Calculated properties

| crystal | case | functional | remark | result |
|---|---|---|---|---|
| an adlayer of CH on Ni-terminated δ-Ni2Si(100) (axes b < a < c) | 1.05 nm² cell | r²SCAN+rVV10//rev-vdW-DF2 | not checked against measurements | E<sub>form</sub> per adsorbate (mean, 1.0 nm⁻², reference states CH<sub>4</sub>(g), H<sub>2</sub>(g)) 1.61 eV; E<sub>form</sub> per adsorbate (mean, 3.8 nm⁻², reference states CH<sub>4</sub>(g), H<sub>2</sub>(g)) 1.77 eV; E<sub>form</sub> per adsorbate (mean, 5.7 nm⁻², reference states CH<sub>4</sub>(g), H<sub>2</sub>(g)) 1.89 eV; E<sub>form</sub> per adsorbate (mean, 7.6 nm⁻², reference states CH<sub>4</sub>(g), H<sub>2</sub>(g)) 1.98 eV |
| adlayer of iPr-amd on Co/Si-terminated CoSi2(110) | 1.62 nm² cell, iPr-amd: N,N'-diisopropylacetamidinate | RPBE//rev-vdW-DF2 | not checked against measurements | ΔE<sub>f</sub> per adsorbate at θ = 0.6 nm⁻² (ref. CH<sub>4</sub>(g), NH<sub>3</sub>(g), H<sub>2</sub>(g)) 8.41 eV; ΔE<sub>f</sub> per adsorbate at θ = 1.2 nm⁻² (ref. CH<sub>4</sub>(g), NH<sub>3</sub>(g), H<sub>2</sub>(g)) 8.55 eV; ΔE<sub>f</sub> per adsorbate at θ = 1.9 nm⁻² (ref. CH<sub>4</sub>(g), NH<sub>3</sub>(g), H<sub>2</sub>(g)) 9.54 eV |